Calculated properties

Y2OS2 in P21/c by HSE => E_form -2.9 eV per atom
Ru4MoV5 in P4/mmm by rev-vdW-DF2 => E_form -0.2 eV per atom
PbCdSn2Te4 in Imma by GGA-PBEsol => E_form -0.3 eV per atom
Ag4MoTe4 in I-42m by PET-OMat-S (machine-learned potential) => E_form 0.0 eV per atom
PdPt2RhSc4 in R-3m by mBEEF => E_form -1.2 eV per atom
Zn2Rh3Y3Mg in Amm2 by SCAN+rVV10 (remark: doubtful: it includes the strain energy of another functional's geometry) => E_form -0.8 eV per atom
SnHf4Se6Te4 in P3m1 by SG4 (remark: doubtful: it includes the strain energy of another functional's geometry) => E_form -0.9 eV per atom
Ga2In3AsSb4 in Imm2 by r²SCAN => E_form -0.2 eV per atom
Nb3RuC2N2 in P3m1 by GGA-PBEsol => E_form -0.5 eV per atom
V5Si in Cmmm by r²SCAN => E_form -0.3 eV per atom
VMo3S8 in Cmcm by MS-PBEl (remark: doubtful: it includes the strain energy of another functional's geometry) => E_form -0.8 eV per atom
FeLaMg2Ba in Imma, Imma-type ordering by GGA-PBEsol => E_form 0.1 eV per atom